Computed values

| Compound | System | Theory | Remark | Final-state contribution to the Si 2p core-level shift relative to the same atom without the defect [eV] |
|---|---|---|---|---|
| Si(001)/SiO2/HfO2 stack | Si atom (bonded to 4 O at 1.61 to 1.63 Å; 3.0 Å from the defect's centre; 1.1 Å into the amorphous SiO2 from the SiO2/HfO2 interface nearest the channel's upper face) at an O vacancy (charge 0; 0.9 Å into the amorphous SiO2 from the SiO2/HfO2 interface nearest the channel's upper face) in a stack | PBEsol ΔSCF on HSE06 geometries | atoms' shifts narrowly missed their lab check; one small model of the interface; includes a wider rearrangement of the stack; its carriers may lie in a trap of the stack's own; atoms move off their sites; a lower structure may be missing; the frozen core made Si's shifts 12% too large in test molecules | 0.06 |